Task: estimate the PBE0-D3(BJ)/SMD//B3LYP-D4 result for Y–O bond cleavage in YCl₂(H₂O)-OY(OH)₂(H₂O) (a cluster model of Y₂O₃) by F⁻ in aqueous solution (3 further explicit waters, etchant at 1 mol/L, a path on which the metal first binds the new group) (remark: this method missed its lab check; includes the metal's uptake of water; the metal may hold too few waters; forms with a further bridge, which can be much lower, were left out).
Answer: Gibbs energy change ΔG for forming the prereaction complex from the separated reactants at 25 °C -72.2 kJ/mol, first transition-state free energy referenced to the reactants at infinite separation (yttrium–fluorine bond formation, 25 °C) -38.9 kJ/mol, free energy at 25 °C of the intermediate with the bond unbroken and a new non-aqua ligand on the metal centre, relative to the isolated reactants -83.9 kJ/mol, Gibbs energy of the Y–O cleavage transition state (TS2) at 25 °C measured from the reactants at infinite separation -41.9 kJ/mol and ΔG_PC relative to isolated reactants (T = 25 °C) -49.2 kJ/mol